Calculated properties

crystal & space group & functional & result \\
\hline
YIr$_{2}$Ga$_{2}$ & I4/mmm, no. 139 & r2SCAN & density of states within about 0.2 eV of the Fermi level 0.407 states/eV per atom \\
BaPt3Si2 & P6/mmm & r2SCAN & density of states within about 0.2 eV of the Fermi level 0.487 states/eV per atom; Drude plasma energy (mean over directions) 5.622 eV; Drude plasma energy (in the basal plane) 4.419 eV; Drude plasma energy (along c) 7.467 eV; resistivity times mean free path, ρλ (mean over directions) 12.72 10⁻¹⁶ Ω m²; resistivity times mean free path, ρλ (in the basal plane) 17.05 10⁻¹⁶ Ω m² \\
TiLi2 & P6/mmm & BEEF-vdW & density of states within about 0.2 eV of the Fermi level 0.937 states/eV per atom; mean Fermi velocity 3.122 10⁵ m/s; shear modulus (Hill average) 17.39 GPa; Young's modulus (Hill average) 45.10 GPa; elastic constant C11 59.51 GPa; elastic constant C12 27.16 GPa \\
Hf2VMo2 & R-3m & r2SCAN & density of states within about 0.2 eV of the Fermi level 1.016 states/eV per atom \\